## Au1 Ba2 Cu1 (space group No. 160), same cell size and shape as Ba2CuZn
DFT-r2SCAN results
avg. NN distance rNN: 2.988 Å
average nearest-neighbor distance at the 3-coordinate Au site: 2.612 Å